Simulation summary

crystal; symmetry; theory; remark; result
monoclinic TiCrCN; Cm; DFT-PBEsol; -; "N(E) within ~0.4 eV of EF 0.400 states/eV per atom; largest atomic spin magnetic moment 1.722 Bohr magnetons"
monoclinic Nb3CN2; C2/m; DFT-PBE; -; "N(E) within ~0.4 eV of EF 0.389 states/eV per atom; isotropic shear modulus μ (Hill approximation) 155.3 GPa; aggregate Young's modulus Y (VRH) 396.8 GPa; Poisson's ratio νH in the Hill approximation 0.277; vL (polycrystal) 7.927 km/s; transverse acoustic velocity vT in polycrystalline form 4.400 km/s"
monoclinic Ti6Hf2CN3; C2/m; DFT-r2SCAN; -; N(E) within ~0.4 eV of EF 0.474 states/eV per atom
orthorhombic sodium carbide (NaC8); Fddd; RPBE; doubtful; N(E) within ~0.4 eV of EF 0.179 states/eV per atom
tetragonal rhenium molybdenum oxide (Re2MoO9); P4/mmm; DFT-r2SCAN; -; N(E) within ~0.4 eV of EF 0.169 states/eV per atom
trigonal ordered HfSe1.2Te0.8; P3m1; rev-vdW-DF2; -; N(E) within ~0.4 eV of EF 0.206 states/eV per atom
monoclinic Ti-Cu-Al compound Ti3CuAl2; P2/m; DFT-PBEsol; -; N(E) within ~0.4 eV of EF 0.953 states/eV per atom
PtNi3Si8; R-3m; DFT-PBEsol; -; N(E) within ~0.4 eV of EF 0.300 states/eV per atom